{"compound": "gaseous RuBr(CO)2", "system": "name: bromodicarbonylruthenium", "method": "ωB97M-V//ωB97X-D3(BJ)", "spin degeneracy of the electronic ground state": 2}